gaseous CH3CCCCH (10 Pa partial pressure, N2 buffer gas at 100 Pa) was studied in unimolecular rate theory on r2SCAN-D4//PBE0-D3(BJ) (remark: the same calculation in ωB97M-V missed its lab check on main-group rates; faster routes may be missing), where its common logarithm of the upper bound to the total one-step unimolecular thermal decomposition rate in s⁻¹ at 100 °C equals -29.5, its common logarithm of the upper bound to the total one-step unimolecular thermal decomposition rate in s⁻¹ at 200 °C equals -19.7, its common logarithm of the upper bound to the total one-step unimolecular thermal decomposition rate in s⁻¹ at 300 °C equals -13.2, its common logarithm of the upper bound to the total one-step unimolecular thermal decomposition rate in s⁻¹ at 400 °C equals -8.7 and its conservative (lower-bound) decomposition temperature, total one-step unimolecular rate of 0.01 s⁻¹ equals 640 °C.
The reaction PH3 → PH2* + H* on amorphous HfO2 with 6.7×10¹⁴ OH/cm² (1.19 nm² supercell) was studied in r2SCAN+rVV10 (remark: this method missed its lab check on barriers; a lower path may exist; one patch of a glass that a learned potential made; other bonds change too), where its reaction barrier from the adsorbed state equals 1.98 eV and its energy of the transition state with respect to the separated reactants equals 1.39 eV.
The reaction Ge2H6(g) → GeH3* + GeH3* (dissociative adsorption; the two halves go to facing atoms of two dimer rows) at whichever two nearby dimer atoms give the lowest path (bare Si and bare Si) on clean Si(001)-2×1, strained by +1.5% in its plane (2.44 nm² cell) was studied in r2SCAN+rVV10 (remark: not checked against measurements), where its reactant adsorption energy (negative if bound) equals -0.51 eV and its E(product, best site found) − E(separated reactants) equals -2.61 eV.
The band of the bend of OH bonded to Si (the 3rd highest in wavenumber of 3 such; one mode per cell) at the reacting site after the step O-H* + Mo(NtBu)2(NMe2)2 → O-Mo(NtBu)2(NMe2)* + HNMe2 on α-cristobalite SiO2(101) surface with 4.9 single silanol groups per nm² (cell area 1.6 nm²) was studied in r2SCAN+rVV10 (remark: not checked against measurements; the product may have lower forms; less sure, as it couples to atoms that were held), where its IR band intensity per simulation cell (electric field along the surface normal) equals 29 km/mol.
A surface Si atom (bonded to Si and 4 Ti, and to C of the adsorbate; level with the adsorbate-free surface's top heavy atom) beside reacted hexafluorobutadiene (split into C4F3 (on Si and Ti) and 3 × F (on Ti)) on pristine (001) facet of C54-type TiSi2 (adsorption density 0.64 nm⁻²) was studied in RPBE ΔSCF on r2SCAN+rVV10 geometries (remark: its lab check passed, but had no case like this; the thin slab distorts; the surface is metastable, as it has a lower form; other products may be lower), where its silicon 2p3/2 electron binding energy below the Fermi level after calibration against a single experimental peak equals 99.47 eV and its Si 2p3/2 binding energy shift relative to the substrate peak equals 0.39 eV.
Within r2SCAN, an O atom (bonded to 4 Ga; 2.38 Å from the defect) at an O vacancy holding two H (charge +2; as one H on metal and a hydroxyl; the missing O was bonded to 3 Ga; nearest metals Ga at 1.8 Å, Ga at 1.9 Å, Ga at 2.2 Å, Ga at 2.8 Å and Ga at 2.9 Å) in amorphous Ga2O3 (remark: not checked against measurements; a learned potential made the glass; without the cell's charged background, about 0.2 eV higher per unit of positive charge; with the core hole its sign may differ) is found to have an O 1s XPS binding energy shift (initial-state approximation) referenced to the mean of all O sites in the defect-free film of 0.24 eV and a defect-induced initial-state shift in the O 1s binding energy of the same atom of 0.39 eV.
An In atom (with a share of the trapped electrons; neighbours O at 2.15, 2.19 and 2.35 Å; H at 2.09 Å; nearest metal In at 2.75 Å; 1.44 Å from the defect) at an O vacancy holding one H (charge -1; as H on metal; the missing O was bonded to 3 In; nearest metals In at 1.4 Å, In at 2.1 Å, In at 2.3 Å, Zn at 2.9 Å and Zn at 3.3 Å) in amorphous phase of In-Ga-Zn-O with 4:2:3 cation stoichiometry was studied in LAK on r2SCAN geometries (remark: such values missed their lab check, which had only other elements; a learned potential made the glass; it may ionize in a larger cell; metals trap two of the electrons, and in HSE06 such forms are almost never as stable as charge +1), where its ¹¹⁵In C_Q equals 190 MHz and its EFG tensor asymmetry equals 0.57.
Within PBEsol ΔSCF on r2SCAN geometries, an Y_In center in bixbyite In2O3 (charge 0, on the In site with 6 O at 2.13 to 2.23 Å, atom: In with 6 O at 2.13 to 2.23 Å, 5.1 Å from the defect) (remark: such values missed their lab check, which had only other elements) is found to have a ΔE_B(In 3d) relative to the same site in the perfect lattice of -0.03 eV and an In 3d core-level binding energy shift relative to the average over In sites in the perfect crystal of -0.02 eV.